Simulation summary

Formula  Space group  Theory  Net moment [μB per atom]
TiV2Mn2  I4/mmm  r²SCAN  0.0